With OFR2, we obtain for substitutional Ta on the vanadium site in V2AlC MAX phase (site fraction 1/16) (remark: doubtful: it includes the strain energy of another functional's geometry) an energy of substitution of 0.28 eV. Calculations on Be substituting for Cu (site 1 of 2) in Cu3Nb2O8 [P-1] (1 in 6) with BEEF-vdW (remark: not the ground state; doubtful: it includes the strain energy of another functional's geometry) yield an energy of substitution of -3.23 eV. Calculations on Ga substituting for Zn (4-fold site) in LaZn3N3 [P63/mmc] (1 in 18) with MACE-MPA-0 (machine-learned potential) yield an energy of substitution of -0.21 eV. Calculations on substitutional Na on the Mo site in TaMoN [P4/nmm, tetragonal] (site fraction 1/8) with DFT-PBEsol yield an energy of substitution of 4.10 eV. Calculations on substitutional Li on the Zn site in chalcopyrite ZnSiN2 (site fraction 1/8) with r2SCAN+D3(BJ)-ATM (remark: doubtful: it includes the strain energy of another functional's geometry) yield an energy of substitution of 1.06 eV. With BEEF-vdW, we obtain for substitutional Si on the Pd site in CsCl-type MnPd (site fraction 1/16) (remark: doubtful: it includes the strain energy of another functional's geometry) an energy of substitution of 0.77 eV. With r2SCAN+rVV10, we obtain for substitutional P on the As site in Sc2CoAs [Amm2, orthorhombic] (site fraction 1/6) an energy of substitution of -0.43 eV. With DFT-PBEsol, we obtain for substitutional Ca on the Mg site in MgGa2Se2Te2 [P1, triclinic] (site fraction 1/5) an energy of substitution of -0.86 eV. Calculations on Hf substituting for Sc in ScRhCu4 [F-43m] (1 in 4) with TM (remark: doubtful: the cell isn't fully relaxed) yield an energy of substitution of -0.14 eV. With DFT-HSE06, we obtain for substitutional Zr on the La site in La2IrIn8 [Cmmm, orthorhombic] (site fraction 1/6) (remark: doubtful: it includes the strain energy of another functional's geometry) an energy of substitution of 1.42 eV. With SevenNet-0 (machine-learned potential), we obtain for substitutional Ga on the Al site in SrNiAl2 [R-3m, rhombohedral] (site fraction 1/16) an energy of substitution of -0.11 eV. With SevenNet-l3i5 (machine-learned potential), we obtain for Cu substituting for Sc (site 2 of 3) in B-type Sc2O3 [C2/m] (1 in 12) an energy of substitution of 8.00 eV. With mBEEF, we obtain for substitutional O on the P site (site 3 of 4) in In5Ga2P4As3 [Cm, monoclinic] (site fraction 1/12) (remark: doubtful: it includes the strain energy of another functional's geometry) an energy of substitution of -0.77 eV. With vdW-DF2, we obtain for substitutional Cu on the Au site in Ba2AuZn3 [Fmmm, orthorhombic] (site fraction 1/4) (remark: doubtful: it includes the strain energy of another functional's geometry) an energy of substitution of 1.24 eV. Calculations on substitutional S on the Se site in La3BiSe2 [P-3m1, trigonal] (site fraction 1/8) with DFT-PBEsol yield an energy of substitution of -0.32 eV. Calculations on substitutional Be on the Li site in Li2O [Fm-3m, cubic] (site fraction 1/32) with DFT (LDA) (remark: doubtful) yield an energy of substitution of 2.54 eV.